When gaseous SeH(NEt2) (name: (diethylamido)hydridoselenium) is calculated with binary-encounter-Bethe (BEB) theory on G0W0 levels//ωB97X-D3(BJ) (remark: not checked against measurements), the total electron ionization cross section at 70 eV is 19.2 Å², the total electron ionization cross section at 100 eV is 18.4 Å², the total electron ionization cross section at 200 eV is 14.2 Å², the total electron ionization cross section at 500 eV is 8.20 Å² and the total electron ionization cross section at 1000 eV is 4.93 Å². We ran rev-vdW-DF2//r²SCAN+rVV10 on hexafluorobutadiene adsorbed on bare bixbyite Y2O3(111) (coverage 0.52 per nm², intact) (remark: not checked against measurements; at best metastable, as a reacted form is lower in r2SCAN+rVV10) and found that its adsorbate binding energy Eb (more negative = stronger binding) is -2.51 eV. We ran LAK on r²SCAN geometries on an In atom (with a share of the trapped electrons; neighbours O at 2.13, 2.13, 2.21 and 2.27 Å; nearest metal In at 2.92 Å; 5.44 Å from the defect) at interstitial H (charge -1; as a hydroxyl; nearest metals In at 2.6 Å, In at 2.7 Å, In at 2.7 Å, In at 2.7 Å and In at 2.9 Å) in a-In2O3 (remark: such values missed their lab check, which had only other elements; a learned potential made the glass; it may ionize in a larger cell; metals trap two of the electrons, and in HSE06 such forms are almost never as stable as charge +1) and found that its quadrupole coupling constant C_Q of ¹¹⁵In is -172 MHz and its electric field gradient asymmetry parameter is 0.49. We ran r2SCAN meta-GGA on Be_B in zinc-blende BN (charge -1) and found that its average Bader charge of 3 N atoms 1.6 Å from the defect center is -2.25 e, its net Bader charge of one nitrogen atom located 1.7 Å from the centre of the defect is -2.25 e and its average Bader charge of 11 B atoms 2.5 Å from the defect center is 2.20 e.